First-principles data

lone lithium adatom on suspended monolayer 1H-MoS₂ with one Mo and three of its coordinating S atoms missing, cut from the upper surface (as adsorbed, bottom-side approach) was studied in r2SCAN+rVV10, where its Bader charge on the Li atom equals 0.91 e, its Hirshfeld moment on Li equals 0.01 μ_B, its M_tot equals 1 μ_B and its shortest Li–S distance d_min equals 2.37 Å.
F on O's site next to interstitial H in α-quartz SiO2 (P3221) (charge 0, atom: O with 2 Si at 1.59 to 1.60 Å, 2.4 Å from the defect) was studied in PBEsol ΔSCF on r2SCAN geometries (remark: such values missed their lab check), where its O 1s core-level shift relative to the perfect crystal equals -0.21 eV.
Within r2SCAN + T-matrix and Boltzmann transport, F on C's site in 4H-SiC (P63mc) (4H polytype, hexagonal (h) C site, charge -1, F relaxed off the site, no free-carrier scattering, averaged over directions) (remark: this method missed its lab check on dopants that give free carriers; the defect's scattering is probably a little low) is found to have a κ_ph (T = 300 K, n_def = 1 × 10¹⁷ cm⁻³) of 427 W/mK, a lattice thermal conductivity at 300 K for a defect concentration of 1 × 10¹⁸ cm⁻³ of 410 W/mK, a κ_ph (T = 300 K, n_def = 1 × 10¹⁹ cm⁻³) of 319 W/mK and a lattice heat conductivity for 1 × 10²⁰ defects per cubic centimetre at 300 K of 165 W/mK.
Within DFT (PBEsol), the Ru impurity on the (111) surface of Cu (Fm3̄m) (top-layer Ru_Cu substitution at the foot of the A step, unreconstructed (557) vicinal with 12.4 Å wide terraces, 1 Ru per 7.6 Å of step) (remark: converged only to about 0.04 eV) is found to have a change in work function (Φ − Φ_clean) of 0.12 eV.
A Zn atom (bonded to 4 O; 3.94 Å from the defect) at an O vacancy (charge +2; the missing O was bonded to 2 Ga and 2 Zn; nearest metals Zn at 1.8 Å, Zn at 2.5 Å, Ga at 2.5 Å, Ga at 2.6 Å and Zn at 3.5 Å) in InGaZnO₄ in a low-density amorphous state at 5.24 g/cm³ was studied in HSE06 on r2SCAN geometries (remark: such values missed their lab check; a learned potential made the glass; includes a lasting rearrangement of the glass; the sign means little, as η is near 1), where its ⁶⁷Zn NMR quadrupolar coupling parameter C_Q equals 20.1 MHz.
solid Al(C13H35N3Si3)Cl (C13H35N3Si3 has SMILES C[Si](C)(C)[N-]CCN(CC[N-][Si](C)(C)C)[Si](C)(C)C) (molecular solid crystallizing in P21/c, primitive cell containing 4 formula units) was studied in r2SCAN-D4//rev-vdW-DF2 (remark: the same calculation in rev-vdW-DF2 missed its lab check on differences between like compounds), where its static sublimation energy without vibrational contributions equals 119.6 kJ/mol, its heat of sublimation at 298 K (approximated as static energy − 2RT) equals 114.6 kJ/mol and its D4 dispersion correction to the static sublimation energy equals 80.9 kJ/mol.
an isolated pair of neutral Co and Sb atoms (lowest electronic state found, relative to the separate atoms) was studied in scalar-relativistic CCSD(T) (remark: not checked against measurements), where its energy relative to the separated atoms at R = 0.3 Å equals 8611.1 eV, its energy relative to the separated atoms at R = 0.6 Å equals 1118.7 eV, its energy relative to the separated atoms at R = 0.9 Å equals 252.0 eV, its energy relative to the separated atoms at R = 1 Å equals 161.0 eV, its energy relative to the separated atoms at R = 1.1 Å equals 101.1 eV and its energy relative to the separated atoms at R = 1.3 Å equals 40.98 eV.
Within HSE06-D3(BJ)//r2SCAN+rVV10, the reaction O-H* + HfCp2Me2 → O-Hf(C5H5)2Me* + CH4 (HfCp2Me2 = bis(cyclopentadienyl)dimethylhafnium) at a full inhibitor layer of butanethiol (bound by BuSH + OH* → C4H9S* + H2O; 3.3 per nm²), less one molecule per cell, on amorphous HfO₂ with 6.7×10¹⁴ OH/cm² (1.19 nm² of surface per supercell) (remark: not checked against measurements; one patch of a glass that a learned potential made; the top may be a constrained point on the way into the layer) is found to have a transition-state energy relative to the separated reactants of -0.49 eV and a transition-state energy difference between the inhibited and uninhibited surfaces (inhibited − uninhibited, each at its best site) of -0.01 eV.
Within transition-state theory on ωB97M-V//r2SCAN+rVV10, MoO2Cl2 adsorbed on a full inhibitor layer of ethanol (bound by EtOH + OH* → C2H5O* + H2O; 4.1 per nm²), less one molecule per cell, on amorphous TiO₂ with 4.1×10¹⁴ OH/cm² (1.46 nm² of surface per supercell) (remark: not checked against measurements; one patch of a glass that a learned potential made; with estimated vibrations) is found to have an Arrhenius E_a for molecular desorption at 400 °C of 1.34 eV, a lg(k_des/s⁻¹), molecular desorption, T = 250 °C of 5.0, a lg(k_des/s⁻¹), molecular desorption, T = 400 °C of 7.9 and a lg(k_des/s⁻¹), molecular desorption, T = 550 °C of 9.7.
Within r2SCAN-D4//ωB97X-D3(BJ), the gas-phase DI channel e⁻ + FeF₂ → 2e⁻ + FeF⁺ + F (remark: not checked against measurements) is found to have a 0 K thermochemical threshold energy of 14.05 eV.
Within PBEsol at r2SCAN's lattice, the C_Si-Hᵢ complex in Si (charge 0, C3v symmetry, local vibrational mode: the 2nd highest of 4, a bend or wag of H across its bond to C, 2-fold degenerate) is found to have a harmonic mode frequency ω (64-site supercell, Brillouin zone sampled at one point) of 898 1/cm.
an added fluorine atom in amorphous WN (neglecting quantum-mechanical tunneling, mean for the set of cells) was studied in r2SCAN + harmonic transition-state theory (remark: not checked against measurements; a cell of the glass isn't fully settled; for H in metallic glasses such barriers are mostly above the measured ones; a learned potential made the glass; may be off by several orders of magnitude), where its common logarithm of the diffusion coefficient D (m² s⁻¹) at 25 °C equals -53.3, its common logarithm of the diffusion coefficient D (m² s⁻¹) at 100 °C equals -44.0 and its common logarithm of the diffusion coefficient D (m² s⁻¹) at 400 °C equals -27.4.
Within DFT (PBEsol), the Ni adatom on NiAl(111) (CsCl-type, Al-terminated) (ideal bulk truncation, energetically most favorable termination) (remark: not checked against measurements; this ideal face wouldn't be stable in equilibrium) is found to have an E_f,eff (300 °C, stoichiometric bulk reference) of -0.06 eV.
W at the Σ5 (001) twist grain boundary in bcc Mo (substituting for Mo, 1.01 solute atoms per nm²) was studied in PBEsol + Landauer transport (remark: the same calculation in r2SCAN missed its lab check on pure metals' clean boundaries; the solute hardly binds there; the solute's site lies off the boundary plane; may not be converged), where its excess specific resistance relative to the clean boundary equals 0.010 fΩ m², its AR equals 1.08 fΩ m², its ⟨R⟩, average electron reflection probability equals 57.8 % and its G/A (Landauer) equals 0.5373 ×10¹⁵ S/m².
Cl replacing Al in ruthenium aluminide (RuAl) (Pm-3m) was studied in RPBE + defect scattering theory (remark: not checked against measurements), where its residual resistivity increase per at.% of defects, dilute limit equals 3.13 μΩ cm per at.%.
Within r2SCAN meta-GGA, Rh on Sc's site in L12 Al3Sc (Pm-3m) (remark: not checked against measurements) is found to have a lowest eigenvalue of the elastic dipole tensor (positive for lattice expansion) of -4.1 eV, a P_2, elastic dipole tensor eigenvalue with P_1 ≤ P_2 ≤ P_3 (positive for expansion) of -4.1 eV and a largest eigenvalue of the defect force-dipole tensor (positive when the defect expands the lattice) of 0.9 eV.